DFT results

B2GP-PLYP-D3(BJ)//ωB97X-D3(BJ) predicts that the gas-phase dissociative electron attachment e⁻ + TaCl4(Me-amd) → TaCl3(Me-amd)⁻ + Cl (Me-amd: N,N'-dimethylacetamidinato) (remark: not checked against measurements; a ground state's spin is unsure) has a thermochemical reaction threshold ΔE(0 K) of 2.98 eV.

r2SCAN-D4//ωB97X-D3(BJ) predicts that the gas-phase dissociative ionization e⁻ + HfH(NMe2)2 → HfH(NMe2) + NMe2⁺ (rearranged) + 2 e⁻ (remark: not checked against measurements; the spin-orbit correction may lower a closed shell slightly too much) has a thermochemical reaction threshold ΔE(0 K) of 10.04 eV.

PBE0-D3(BJ)//ωB97X-D3(BJ) gives the gas-phase dissociative electron attachment e⁻ + Ti(SiMe3)(OMe)3 → Ti(OMe)3 + SiMe3⁻ (remark: not checked against measurements) a thermochemical reaction threshold ΔE(0 K) of 1.23 eV.

r2SCAN-D4//ωB97X-D3(BJ) predicts that the gas-phase dissociative electron attachment e⁻ + TeCl(NHtBu) → Te(NHtBu) + Cl⁻ (remark: not checked against measurements) has a thermochemical reaction threshold ΔE(0 K) of -0.80 eV.